{"compound": "amorphous SiO2 with 4.1 OH per nm²", "system": "reaction HexSH → C6H13S* + H* (by S-H scission, opening one of the surface's Si-O bonds; HexSH = hexanethiol), 1.45 nm² cell, gas at 10 Pa", "method": "transition-state theory on ωB97M-V//r2SCAN+rVV10", "remark": "r2SCAN+rVV10 missed its lab check on sticking probabilities; a lower path may exist; one patch of a glass that a learned potential made; the saddle covers only part of the step; the slab has a lower form; with estimated vibrations", "log10[k(250 °C)/s⁻¹] for the adsorbed precursor state reacting": -5.5}
{"compound": "a-HfO2 (6.7 OH/nm²)", "system": "reaction O-[C6H15Si]* + HfCp(NMe2)3 → O-Hf(C5H5)(NMe2)2* + [C6H15Si]NMe2 (HfCp(NMe2)3 = (cyclopentadienyl)tris(dimethylamido)hafnium) at a full inhibitor layer of butyl(dimethylamino)dimethylsilane (bound by SiMe2(nBu)(NMe2) + H* → SiC6H15* + C2H7N; 2.5 per nm²), less one molecule per cell,, 1.19 nm² cell, gas at 10 Pa", "method": "transition-state theory on optB88-vdW//r2SCAN+rVV10", "remark": "not checked against measurements; from a constrained structure, not a true saddle; one patch of a glass that a learned potential made; with estimated vibrations", "log10[k(250 °C)/s⁻¹] for the adsorbed precursor state reacting": -27.4}
{"compound": "a-Al2O3 (7.2 OH/nm²)", "system": "reaction [C2H3O2]* + MoO2Cl2 → Cl* + [C2H3O2]MoO2Cl* at a full inhibitor layer of acetic acid (bound by AcOH + OH* → C2H3O2* + H2O; 5.4 per nm²), less one molecule per cell,, 1.11 nm² cell, gas at 10 Pa", "method": "transition-state theory on HSE06-D3(BJ)//r2SCAN+rVV10", "remark": "not checked against measurements; one patch of a glass that a learned potential made; the reference layer relaxed to a lower form; the slab has a lower form; with estimated vibrations", "log10[k(400 °C)/s⁻¹] for the adsorbed precursor state reacting": 1.9}
{"compound": "clean (110) surface of tungsten", "system": "reaction Ru(EtCp)2 → Ru(EtCp)* + EtCp* (Ru(EtCp)2 = bis(ethylcyclopentadienyl)ruthenium) at a full inhibitor layer of pyridine (bound by pyridine → C5H4N* + ½ H2; 4.7 per nm²), 1.48 nm² cell, gas at 10 Pa", "method": "transition-state theory on rev-vdW-DF2//r2SCAN+rVV10", "remark": "not checked against measurements; from a constrained structure, not a true saddle; the inhibitors move aside, over an unknown barrier; with estimated vibrations", "log10[k(250 °C)/s⁻¹] for the adsorbed precursor state reacting": -64.3}